DFT-r2SCAN gives Cu$_3$SiO$_5$ in Pmn2$_1$ an energy of formation of -1.35 eV/atom. DFT-HSE06 gives CaMo2O4 in I-4m2 a theoretical least direct gap of 2.27 eV, a density of 5.83 g/cm³ and an energy above competing phases of 131 meV/atom. r2SCAN+rVV10 gives ZrSeS in P2/m an energy of formation of -1.68 eV/atom. r2SCAN+U predicts that MnFeIn$_2$O$_6$ in P31m has a shear modulus of 68 GPa and a Young's modulus of 181 GPa. DFT-r2SCAN predicts that Ba2Sm2Mn2Fe2O11 in P-42m has a volume of 12.7 Å³/atom. r2SCAN+rVV10 gives Cr$_2$Se$_2$S in Pna2$_1$ a shear modulus of 57 GPa and a Young's modulus of 143 GPa. DFT-r2SCAN gives MnO3 in Pm-3m a net moment of 0.00 μB/atom. DFT-r2SCAN predicts that Sr2TiSiO6 in Fm-3m has a volume of 10.8 Å³/atom.